{"compound": "Cu₂PdSn", "space_group": "Pmn2₁, No. 31", "method": "DFT (r2SCAN)", "a-axis length [Å]": 4.405, "unit-cell edge length b [Å]": 4.849, "lattice parameter c [Å]": 5.506}